First-principles data

Task: estimate the DFT-r2SCAN result for the Σ5 (310)[001] symmetric tilt grain boundary in bcc Mo (pulled along its normal at 0 K with the lateral lattice held, 26-site bicrystal 3.2 Å across at its narrowest with boundaries 13 Å apart, 450 eV cutoff, strain counted from the clean bicrystal's length) (remark: not fully relaxed).
Answer: radius of the largest cavity at a strain of 15%, from its centre to the nearest nucleus 3.0 angstrom and largest lateral slip between neighbouring atoms (at 15% strain) 1.1 Å

Q: What does non-spin-polarized r2SCAN+rVV10//rev-vdW-DF2 give for the reaction H2O* + O* → 2 OH* on IrAl(110) (remark: the same calculation in rev-vdW-DF2 missed its lab check; these minima needn't be the lowest)?
A: The ΔE‡_fwd relative to the local minimum adjoining the TS on the reactant side is 0.095 eV and the reverse barrier from the local minimum just after the transition state is 0.215 eV.

Task: estimate the ωB97M-V//ωB97X-D3(BJ) result for the gas-phase reaction RhH(PF<sub>3</sub>)<sub>3</sub>⁻ → Rh(PF<sub>3</sub>)<sub>3</sub>⁻ + H (remark: not checked against measurements).
Answer: ΔE<sub>diss</sub>(0 K) 1.96 eV

Task: estimate the transition-state theory on ωB97M(2)//PBE0-D3(BJ) result for the gas-phase reaction AsH2(OEt) → AsH2(OH) + C2H4 (remark: not checked against measurements).
Answer: log10 k∞ (s⁻¹) at 200 °C -15.4, log10 k∞ (s⁻¹) at 300 °C -10.2 and log10 k∞ (s⁻¹) at 400 °C -6.6

Q: What does DFT-r2SCAN give for H trapped at a vacancy of N in trigonal Ta<sub>2</sub>N in P-31m, #162 (minimum-energy V_N site, H neighbors: 6 Ta) (remark: not checked against measurements)?
A: The vacancy trapping energy of interstitial hydrogen neglecting zero-point energy (positive when trapping is favorable) is 0.67 eV and the interstitial H–vacancy binding energy including zero-point energy (positive = attractive) is 0.67 eV.

Task: estimate the r2SCAN-D4//ωB97X-D3(BJ) result for gaseous AlMe2Br (name: bromodimethylaluminium) (remark: this method's mean absolute error is over its lab check's limit).
Answer: vertical ionization energy 9.45 eV

Task: estimate the optB88-vdW//rev-vdW-DF2 result for the reaction Ta((CH3)3CN)(N(CH3)2)(NH2)* + H* → Ta((CH3)3CN)(NH2)* + HN(CH3)2* on N-terminated ε-TaN(10-11) (remark: the same calculation in rev-vdW-DF2 missed its lab check; the saddle is only one stage's, and another may be higher; a much lower path may exist; DFT didn't follow the whole path).
Answer: activation barrier from reactants adsorbed at infinite separation 2.12 eV

Q: What does r2SCAN ΔSCF give for sulfur on the silicon site (SSi) in zincblende SiGe in F-43m, #216 (an ordered alloy, charge +2, atom: Si with 4 Ge at 2.39 to 2.42 Å, 4.0 Å from the defect) (remark: such values missed their lab check; one k-point can split like atoms by about 0.3 eV; the frozen core may make Si's shifts 10 to 20% too large)?
A: The change in silicon 2p binding energy from its perfect-crystal value is 0.55 eV, the initial-state term of ΔE<sub>B</sub>(Si 2p) (defective minus perfect crystal) is 0.55 eV and the final-state contribution to the Si 2p core-level shift relative to the perfect crystal is 0.00 eV.